Computed values

LDA gives Sn2HfSiO8 (C2/m) (remark: doubtful: it includes the strain energy of another functional's geometry) an enthalpy of formation of -2.65 eV/atom.
GGA-PBEsol predicts that ScInWO6 (P-31c) has an enthalpy of formation of -2.43 eV/atom.
RPA@PBEsol gives IrV (Pm-3m, cubic) (remark: doubtful: it includes the strain energy of another functional's geometry) an enthalpy of formation of -0.28 eV/atom.
GGA-PBEsol gives Al3Mo2 (Fdd2, orthorhombic) an enthalpy of formation of -0.10 eV/atom.
MACE-MPA-0 (machine-learned potential) gives Cs2SSe4TeV2 (P1, triclinic) an enthalpy of formation of -0.84 eV/atom.
r²SCAN-L predicts that La6N4SSe (C2/m, monoclinic) (remark: doubtful: it includes the strain energy of another functional's geometry) has an enthalpy of formation of -1.79 eV/atom.
PET-OMAD-S (machine-learned potential) gives Ca2PdPtH8 (C2/m) (remark: doubtful: it relaxed to a cell whose proportions differ from the given one's by over 8%) an enthalpy of formation of -0.45 eV/atom.
r²SCAN predicts that Ga3In3N8Y2 (P3m1, trigonal) has an enthalpy of formation of -0.59 eV/atom.